Calculated properties

Within DFT-HSE06, hexagonal WC (under biaxial strain of -0.75% in the (112̄0) plane) is found to have a calculated bandgap of 0.00 eV. Experiment gives unstrained WC (P-6m2) a band gap of 0 eV (a metal, no gap).